Calculated properties

r2SCAN+rVV10 run on silicon-doped wurtzite Al0.75Sc0.25N (6.25% of the cation sites) with 2.08% compensating cation vacancies, (0001) film, εxx = εyy = +3%, single SQS cell (Al32Sc12Si3N48), single ferroelectric domain (remark: not checked against measurements) finished: piezoelectric constant e31 = -0.45 C/m², piezoelectric constant e15 = -0.07 C/m², piezoelectric constant e31,f of a clamped film = -2.85 C/m²
rev-vdW-DF2 on r2SCAN+rVV10 geometries run on one Mo atom on free-standing monolayer 1H-MoS2 with Re in place of one Mo (remark: the same calculation in r2SCAN+rVV10 missed its lab check; a lower state that displaces an atom of the sheet isn't counted) finished: binding energy (at its deepest site, against the free atom, positive if bound) = 3.52 eV, energy relative to an adatom on the pristine sheet (at its deepest site) = -1.81 eV
scalar-relativistic PBE0 run on isolated neutral Sc–Tc atom pair, lowest-energy electronic solution found, vs. two non-interacting atoms (remark: not checked against measurements) finished: interaction energy (2 Å apart) = -2.708 eV
transition-state theory on r2SCAN+rVV10 run on lone Ta ad-atom directly on AlN(10-10), with no layer in between (remark: this method missed its lab check on barriers; assumes that the spin changes freely along the path) finished: rate per path of hopping in the easiest direction (25 °C) = 6.2 s⁻¹, rate per path of hopping in the easiest direction (100 °C) = 1500 s⁻¹, rate per path of hopping in the easiest direction (250 °C) = 820000 s⁻¹, rate per path of hopping in the easiest direction (400 °C) = 2.7e+07 s⁻¹